formula	symmetry	system	method	remark	result
Cu16Cd8Sn7MoTe24Se7F	Cm	-	r2SCAN+rVV10	the magnetic order is undecided	net magnetic moment μ 0.05 μB per atom
Mo3NiPt2	Pmmn	(123) surface, no spin	DFT-r2SCAN	-	electron work function 4.75 eV